DFT results

According to DFT-PBE, ordered Mg0.5Zn0.5O (P3m1, #156) (under biaxial strain of -1% in the (0001) plane) has an average electron effective mass of 0.26 m₀.